Computed values

[GGA-PBE] orthorhombic W2Cr2V2Si5 (space group Ibam): E_f = -0.33 eV per atom
[r2SCAN+rVV10] GeSc2Se2Te2, atomically thin sheet (remark: doubtful): ionisation energy = 6.01 eV